DFT results

1. Ba3InN (Pm-3m): DFT-PBE magnetization M 0.0 μB/atom
2. 1.38 µm of (GeSi)(Si), doped to 2e15 cm⁻³: DFT-PBEsol formation energy with respect to the binary compounds 7.9 meV atom⁻¹